Formula	Space group	Case	Functional	Remark	Electron effective mass [m_e]	lab value
rhombohedral CaCN2	R-3m	[0001]–[1-100] shear strain: +4.5%	PW91	-	0.62	-
Ga2CS	P3m1	-	PBEsol	-	0.14	-
ZrTiO4	P21/m	-	LDA	doubtful: the cell's symmetry or starting geometry may have kept it from a lower structure	1.19	-
orthorhombic CsNbWO6	Imma	+4.5% isotropic strain within the (100) plane	LDA	-	0.79	-
Y2O3	P21/m	+1.5% biaxial strain in the (010) plane, other dimensions held	PBE	-	1.04	-
Cs4SnTeS3	Cc	-	PBEsol	-	0.52	-
fluorite SrCl2	Fm-3m	using the BaCl2 cell parameters	PBEsol	doubtful	0.39	-
monoclinic ordered In0.5Sc0.5N	C2/m	-	PBE	-	0.16	-
monoclinic Hf3Zr3N4O6	Cm	-	PBE	doubtful	0.91	-
tetragonal Rb2PbSnBr6	P4/mmm	-	PBE	-	0.18	-
triclinic Mg3Cd2ZnSe6	P1	P1-ordered, unlike-pair fraction 60%	LDA	-	0.12	-
marcasite FeS2	-	+2% biaxial (001) strain at constant perpendicular cell length	r2SCAN	-	1.56	-
orthorhombic ordered Sn0.5Si0.5O2	Fmmm	using the GeSiO4 cell parameters	r2SCAN	-	0.76	-
monoclinic ordered Ge0.5Si0.5O2	C2	-	LDA	-	1.03	-
Si2CO6	C222	-	vdW-DF2	-	0.74	-
h-BN	P63/mmc	-3% uniaxial strain along [11-20], other dimensions held	LDA	-	0.51	-
GeBi3SbTe7	P3m1	-	rev-vdW-DF2	-	0.12	-
Cs2Se	P63/mmc	at 0.5 GPa	PBE	-	0.27	-
tetragonal GeSc2Se2Te2	I-4m2	+2% biaxial (001) strain at constant perpendicular cell length	mBJ	-	0.60	-
α-quartz SiO2	P3_221	-	GLLB-SC	-	0.54	SiO2 (amorphous): electron mass 0.5 m_e (film, tunnelling effective mass, thermally grown thin oxide, Fowler-Nordheim tunnelling)
SiGe5N8	Pm	+3% biaxial strain in the (001) plane, other dimensions held	PBEsol	-	0.25	-
orthorhombic YScAl2O6	Imm2	-	PBEsol	-	1.39	-
NaLiNb2O6	R3	-	PBEsol	-	1.19	-
Sn3SiO8	Cmmm	at 15 GPa	LDA	-	0.26	-
tetragonal ordered GaP0.5As0.5	P-4m2	-	PBEsol	-	0.07	-
orthorhombic W3MoSe6Te2	Pmm2	ε_[001] = +2%, uniaxial	LDA	doubtful: the k-points may have missed a band edge, or a crossing of bands	0.61	-
rhombohedral Mg2CdZn2O5	R3m	R3m-ordered, unlike-pair fraction 30%	PBEsol+D3	-	0.22	-
monoclinic RbFeTe2	C2/c	-	PBE	doubtful: the gap is so narrow that the bands may be inverted	2.58	-
double perovskite MgLa2TiO6	-	ε_[100] = -1.6%, uniaxial	PBEsol	-	2.01	-
tetragonal PbZrO3	P4mm	-	PW91	-	0.33	-
SnZnTe2	-	isolated sheet, biaxially strained in plane by +1.5%	LAK	doubtful	0.17	-
ScIn2GaO6	R3	-	LDA	-	0.29	-